DFT results

the gas-phase dissociation ZnMeI → ZnI + CH3; r2SCAN-D4//ωB97X-D3(BJ) (remark: not checked against measurements); bond dissociation energy D_0 2.86 eV
the gas-phase dissociation RhCp(SMe2) → RhCp + Me2S; ωB97M-V//ωB97X-D3(BJ) (remark: not checked against measurements; a ground state's spin is unsure); bond dissociation energy D_0 1.21 eV
loss of AsH3 from AlCl2(AsH3) to give AlCl2 in the gas phase; ωB97M-V//ωB97X-D3(BJ) (remark: not checked against measurements); bond dissociation energy D_0 0.35 eV
Sb–F bond in gas-phase SbF; PBE0-D3(BJ)//ωB97X-D3(BJ) (remark: not checked against measurements); bond dissociation energy D_0 4.07 eV
gas-phase dissociation ZnCl(acac) → ZnCl + acac, acac: acetylacetonato; B2GP-PLYP-D3(BJ)//ωB97X-D3(BJ) (remark: not checked against measurements); bond dissociation energy D_0 4.26 eV
cleavage of the SiF2–I bond in gas-phase SiF2I; ωB97M-V//ωB97X-D3(BJ) (remark: not checked against measurements); bond dissociation energy D_0 0.92 eV
gas-phase dissociation SnMe(OMe) → Sn(OMe) + CH3; ωB97M-V//ωB97X-D3(BJ) (remark: not checked against measurements); bond dissociation energy D_0 2.49 eV
gas-phase dissociation MoCl2(NCMe) → MoCl2 + MeCN, NCMe: acetonitrile; ωB97M-V//ωB97X-D3(BJ) (remark: not checked against measurements); bond dissociation energy D_0 1.58 eV
the gas-phase dissociation MoCpBr → MoBr + Cp; ωB97M-V//ωB97X-D3(BJ) (remark: not checked against measurements); bond dissociation energy D_0 3.78 eV
gas-phase dissociation BMeEt → BMe + C2H5; r2SCAN-D4//ωB97X-D3(BJ) (remark: not checked against measurements); bond dissociation energy D_0 3.24 eV
gas-phase dissociation La(iPrCp)2 → La(iPrCp) + iPrCp; PBE0-D3(BJ)//ωB97X-D3(BJ) (remark: not checked against measurements; a ground state's spin is unsure); bond dissociation energy D_0 4.17 eV
cleavage of the VO–Cl bond in gas-phase VOCl; CCSD(T)//ωB97X-D3(BJ) (remark: not checked against measurements; some of this molecule's thresholds have a large triples correction); bond dissociation energy D_0 4.45 eV
cleavage of the Se(CF3)–H bond in gas-phase SeH(CF3); PBE0-D3(BJ)//ωB97X-D3(BJ) (remark: not checked against measurements); bond dissociation energy D_0 3.22 eV
the gas-phase dissociation Ta(NH2)2 → Ta(NH2) + NH2; PBE0-D3(BJ)//ωB97X-D3(BJ) (remark: not checked against measurements); bond dissociation energy D_0 4.32 eV
cleavage of the SnBr3–I bond in gas-phase SnBr3I; PBE0-D3(BJ)//ωB97X-D3(BJ) (remark: not checked against measurements); bond dissociation energy D_0 2.33 eV
cleavage of the HfCl(OH)2–Cl bond in gas-phase HfCl2(OH)2; r2SCAN-D4//ωB97X-D3(BJ) (remark: not checked against measurements); bond dissociation energy D_0 5.32 eV
cleavage of the PBr–H bond in gas-phase PHBr; CCSD(T)//ωB97X-D3(BJ) (remark: not checked against measurements); bond dissociation energy D_0 3.02 eV
the gas-phase dissociation Zr(OMe)3 → Zr(OMe)2 + OCH3; B2GP-PLYP-D3(BJ)//ωB97X-D3(BJ) (remark: not checked against measurements; a ground state's spin is unsure); bond dissociation energy D_0 5.27 eV
gas-phase dissociation Te(tBu)F → TeF + tBu; r2SCAN-D4//ωB97X-D3(BJ) (remark: not checked against measurements); bond dissociation energy D_0 1.89 eV
gas-phase dissociation Ta(NtBu)(NH2)3 → Ta(NH2)3 + NtBu; B2GP-PLYP-D3(BJ)//ωB97X-D3(BJ) (remark: not checked against measurements); bond dissociation energy D_0 6.41 eV
gas-phase dissociation Zn(CH2tBu)Cl → ZnCl + CH2tBu; B2GP-PLYP-D3(BJ)//ωB97X-D3(BJ) (remark: not checked against measurements); bond dissociation energy D_0 3.07 eV
gas-phase dissociation AlMe3(NH3) → AlMe3 + NH3; PBE0-D3(BJ)//ωB97X-D3(BJ) (remark: not checked against measurements); bond dissociation energy D_0 0.99 eV
the gas-phase dissociation Hnacnac → CH3NC(CH3)CHC(CH3)NH + CH3, parent molecule: N,N'-dimethyl-2,4-pentanediimine (enamine); r2SCAN-D4//ωB97X-D3(BJ) (remark: not checked against measurements); bond dissociation energy D_0 2.87 eV
gas-phase dissociation SiMe(vinyl) → Si(vinyl) + CH3; r2SCAN-D4//ωB97X-D3(BJ) (remark: not checked against measurements); bond dissociation energy D_0 2.84 eV